rhombohedral Bi2Se3 in R-3m, Ge on Se's site, on the 6c site with 3 Bi neighbours at a mean 2.85 Å
functional: r²SCAN+rVV10
remark: this charge state isn't settled
nearest-neighbour Ge–Bi distance, charge state -1: 2.82 angstrom
off-centre displacement of the Ge atom at charge -1: 0.36 angstrom
nearest-neighbour Ge–Bi distance, charge state -2: 2.83 angstrom
off-centre displacement of the Ge atom at charge -2: 0.43 angstrom